DFT results

r2SCAN gives C on Ga's site with added H near the interface of Si3N4 on the polar faces of GaN (0.5 Å into the GaN from interface 1, the Ga face, (0001), of GaN against Si3N4) (remark: one site in one model; not checked against measurements) a binding energy (BE) relative to gas-phase atomic H (E_F − E_VBM = 0 in GaN, positive means bound) of 4.45 eV and an E_bind(H) (isolated-atom reference, exothermic positive, E_F at midgap of GaN) of 3.26 eV.
r²SCAN+rVV10 gives a wurtzite-phase AlN (0001) layer between two grounded Ti-terminated TiN (111) contacts (8 cation planes thick, rock-salt TiN strained to fit the film, abrupt single-domain model, with 1/3 N removed for each outermost cation at its top interface, polarized toward the top interface, planes counted from the interface that the polarization points away from) (remark: not checked against measurements) a layer-resolved density of states at E_F for cation layer 7 of 0.025 per eV per cation and a layer-resolved density of states at E_F for cation layer 8 of 0.033 per eV per cation.
r²SCAN molecular dynamics gives one impact of a neutral 50 eV Ar atom on structurally rearranged model of a-Si3N4 with F and NH species (incident at 75° from the normal, on a line that passes 0.80 Å from H 0.7 Å above the top and 1.53 Å from N at the top, slab at 0 K, depths below the host's highest atom, negative above it) (remark: one trajectory, not a mean; a learned potential made the glass) a projectile kinetic energy at 27.3 fs of 40.24 eV, a projectile kinetic energy at 31.9 fs of 41.02 eV, a projectile kinetic energy at 41.2 fs of 41.25 eV, a projectile kinetic energy at 54.8 fs of 30.56 eV, a projectile kinetic energy at 67.2 fs of 27.92 eV and a projectile kinetic energy at 78.4 fs of 27.99 eV.
r2SCAN predicts that interstitial H in amorphous In-Ti oxide (In:Ti = 5:1) (charge -1, with H bonded to In at 1.82 Å, In at 1.93 Å, and 2.63 Å from the nearest O) (remark: a learned potential made the glass; this method's wavenumbers just missed their lab check) has a maximum harmonic vibrational wavenumber of H of 1701 cm⁻¹ and a H Bader charge of -0.44 e.
r²SCAN + T-matrix and Boltzmann transport gives zinc-site aluminum in cubic zinc(II) selenide (charge +1, no free-carrier scattering, 1e20 defects/cm³) (remark: this method missed its lab check on dopants that give free carriers; the defect's scattering is probably a little low) a LTC at 300 K with the defect modelled solely by changes in interatomic force constants of 16.8 W/mK.
HSE06 on r²SCAN geometries predicts that an O atom (bonded to 1 In, 2 Ga and 1 Zn; 3.71 Å from the defect) at an O vacancy (charge 0; the missing O was bonded to 2 Ga and 1 Zn; nearest metals Ga at 1.6 Å, Zn at 1.7 Å, Ga at 2.2 Å, Ga at 2.6 Å and In at 3.3 Å) in amorphous mixed oxide of indium, gallium and zinc in the atomic proportions 1:4:1 (remark: such values missed their lab check; a learned potential made the glass; the sign means little, as η is near 1) has a ¹⁷O C_Q of 1.70 MHz.
r²SCAN with HSE06 band edges predicts that interstitial As in rhombohedral LaAlO3 (space group R-3c) (in the growth that favours it most, with chemical potentials relative to the elements of 0 eV for As) (remark: a lower state may be missing; not converged with the cell's size; not checked against measurements) has a defect formation energy of the -2 charge state for E_F at the valence band edge of 18.68 eV.
transition-state theory on r²SCAN+rVV10 gives the reaction Ta-O-H* + SiCl4 → Ta-O-SiCl3* + HCl (next cycle's ligand exchange; following O-H* + TaCl5 → O-TaCl4* + HCl and then O-TaCl4* + H2O → O-TaCl3(OH)* + HCl and then O-TaCl3(OH)* + H2O → O-TaCl2(OH)2* + HCl and then O-TaCl2(OH)2* + H2O → O-TaCl(OH)3* + HCl and then O-TaCl(OH)3* + H2O → O-Ta(OH)4* + HCl; the grafted Ta is bonded to one O and one OH of the surface) on (101) surface of α-cristobalite SiO2 with 4.9 Q³ silanols per nm² (1.63 nm² cell) (remark: this method missed its lab check on barriers) a log10 of the pseudo-first-order rate constant (s⁻¹) for reaction of a free site with the gas at 1 Torr and 100 °C of 0.5, a log10 of the pseudo-first-order rate constant (s⁻¹) for reaction of a free site with the gas at 1 Torr and 200 °C of 0.6, a log10 of the pseudo-first-order rate constant (s⁻¹) for reaction of a free site with the gas at 1 Torr and 300 °C of 0.8, a log10 of the pseudo-first-order rate constant (s⁻¹) for reaction of a free site with the gas at 1 Torr and 400 °C of 0.9, a log10 surface reaction rate constant (s⁻¹, from the adsorbed state, 100 °C) of 5.6 and a log10 surface reaction rate constant (s⁻¹, from the adsorbed state, 200 °C) of 7.3.
B3LYP-D4/C-PCM predicts that OH⁻ attack on the Ge-O bond of GeH3-OH in water (3 further explicit waters, etchant at 1 mol/L, associative path) (remark: this method missed its lab check) has a free energy difference at 25 °C between the two points that fix the ωB97M-V barrier (upper minus lower) of 40.8 kJ mol⁻¹.
r²SCAN ΔSCF on r²SCAN+rVV10 geometries gives a surface O atom (bonded to 2 Ga, and to Al of the adsorbate; 0.4 Å above the adsorbate-free surface's top heavy atom) beside reacted AlMe2Cl (split into CH3AlCl (on Ga and O) and CH3 (on Ga)) on clean β-Ga2O3(010) slab (coverage 0.73 per nm²) (remark: its lab check passed, but had no case like this; the surface is metastable, as it has a lower form; other products may be lower) a binding energy E_b of the oxygen 1s level with respect to the vacuum level of the surface without adsorbates (calibrated to one measured line) of 537.79 eV, an oxygen 1s core-electron binding energy shift (ΔCEBE) from the same level in the substrate of 1.45 eV, an O 1s CLS in the initial-state approximation, relative to the substrate peak of 1.34 eV and a final-state relaxation term in BE(O 1s) − BE(substrate O 1s) of 0.11 eV.
r2SCAN predicts that an extra Ar atom in amorphous TaN (mean over cells, most stable site half filled in equilibrium with ideal Ar gas) (remark: not checked against measurements; a most stable site has a host atom moved to another place, and a lower one may have been missed; a learned potential made the glass) has a base-10 logarithm of the gas pressure in bar at 25 °C of 66.1, a base-10 logarithm of the gas pressure in bar at 100 °C of 54.2 and a base-10 logarithm of the gas pressure in bar at 400 °C of 33.0.
HSE06 predicts that a defect pair of carbon-site sulfur and the carbon self-interstitial in 4H-silicon carbide (on the quasi-cubic site of C, net spin 1 μB at charge +3 and 0 μB at charge +2, in a metastable form at charge +2) (remark: the pair isn't bound at some charges; such barriers missed their lab check, and real ones can be far lower) has a hole capture barrier E_b (classical, CCD, initial charge state q = +2) of 0.01 eV and a non-radiative hole-capture barrier by Marcus theory, starting from charge state +2 of 0.00 eV.
PBEsol gives iron (Fe) (space group Im-3m, no. 229) (in shear on (112) along [11-1], other stresses relaxed) (remark: not checked against measurements; functionals differ widely for this metal; in PBEsol an instability sets in before the peak) an engineering shear strain γ_m corresponding to the stress maximum of 35 %.
HSE06+D3(BJ)//r²SCAN+rVV10 predicts that Pt_6/ZnO(10-10) (wurtzite, bare surface) (lowest form found, unreacted with the surface) (remark: the same calculation in r2SCAN+rVV10 missed its lab check; the intact adatom is only metastable; rests on an intact structure that is metastable against reacting with the surface; the program warned about an electronic state) has a cluster binding energy per atom vs. separated adatoms on the surface (positive = bound) of 1.35 eV.
r2SCAN gives the bound N–vacancy pair, with the vacancy on the B site, in titanium diboride (TiB2) (space group P6/mmm, no. 191) (N next to 3 B) a N vibrational energy ħω (lowest of three modes, frozen host lattice) of 48 meV, an energy quantum of the second-highest of the three localised nitrogen vibrations with the host held fixed of 56 meV and a highest vibrational mode energy ħω of N (host atoms fixed) of 56 meV.
HSE06 (relaxed in HSE06) + transition-state theory with r²SCAN prefactors predicts that a single H trapped at an O vacancy in amorphous In–Ga–O with an In:Ga cation ratio of 2:1 (mean over sites) (remark: a learned potential made the glass; not checked against measurements; in r2SCAN it would probably ionise first at some sites) has an order of magnitude (log10) of the per-second rate of the lowest-barrier H hop among the metals at 100 °C, charge state +1 of -9.4, an order of magnitude (log10) of the per-second rate of the lowest-barrier H hop among the metals at 250 °C, charge state +1 of -2.9 and an order of magnitude (log10) of the per-second rate of the lowest-barrier H hop among the metals at 400 °C, charge state +1 of 0.7.
rev-vdW-DF2 gives an ordered monolayer of the thiol C12H10S (R-SH → RS* + ½ H2, R = biphenyl-4-yl) on clean Ni(111) (4.81 molecules per nm², 2 per cell) (remark: this kind of calculation missed its lab check; such changes were mostly too negative) a work function difference (coated minus uncoated) of -2.03 eV.
rev-vdW-DF2 gives the elementary step *Hf(NH)F2 → *Hf(HF)NF on the Hf/N-terminated (100) surface of HfN (remark: this method missed its lab check; probably too high; no saddle, and the path may rise further) a maximum energy along the proposed reaction path, relative to the adsorbed reactant of 2.68 eV.
r2SCAN predicts that interstitial F at the Σ3 (111)[1-10] symmetric tilt grain boundary in diamond-cubic Si (most stable interstitial site, charge +1, one solute atom per 1.16 nm²) (remark: not checked against measurements; no finite-size charge correction) has an energy of the segregated solute minus that of the solute on an interstitial site in bulk Si of -0.08 eV.
r²SCAN+rVV10//rev-vdW-DF2 gives Mo((CH3)3CN)2(N(CH3)2)2* dissociating to Mo(CH3C(CH2)(CH3)N)((CH3)3CN)(N(CH3)2)2* + H* on Mo(321) with θ(B) = 16.2 nm⁻² (1.67 nm² cell) (remark: the same calculation in rev-vdW-DF2 missed its lab check on clean surfaces' barriers; the barrier may be far too high, as the path may not begin at the reactant's lowest pose) a transition-state energy referenced to the vapor-phase reactant of -2.98 eV.
rev-vdW-DF2//r²SCAN+rVV10 predicts that the etch step (*Ge)(*GeH)2Ge(OH) + H2O(g) → (*Ge)(*GeH)Ge(OH)2 + *GeH2 (H2O breaking the Ge-Ge chain bond) on Ge(110) surface with each topmost Ge atom bonded to one H atom (1.36 nm² cell) (remark: not checked against measurements) has an E_ads of the reactant (negative if bound) of -0.35 eV and a reaction energy from separated reactants to product of 0.93 eV.
rev-vdW-DF2 predicts that Cp adsorbed on Si-terminated Mo5Si3(110) has a closest C(ads)–Si(surf) contact of 1.91 Å, a closest C(ads)–Mo(surf) contact of 2.39 Å and a longest C–C bond in the adsorbed species of 1.54 Å.
r²SCAN+rVV10 predicts that the band of the C-H stretch of CH bonded to two C and Co (2 modes per cell) at the reacting site after the step aniline → NHPh* + H* (aniline dissociates at a bond to H) on clean Co(0001) (0.8 nm² cell) (remark: not checked against measurements; the product may have lower forms) has an infrared band strength per cell for out-of-plane polarisation of 0.2 km/mol.
ωB97M-V/C-PCM//B3LYP-D4 gives the aqueous cleavage of the Si-H bond of Si(OSiH3)(SiH3)2-H (a cluster model of silicon's native oxide) by HF with H3O⁺ (3 further explicit waters, etchant at 1 mol/L, its parts already together, associative path) (remark: this method missed its lab check) a Δ‡G at 25 °C (greatest increase from the reactants or any preceding local minimum) of 99.0 kJ mol⁻¹ and a per-bond log10 TST rate (rate in s⁻¹) for 1 M preassociated etchant at T = 25 °C of -4.6.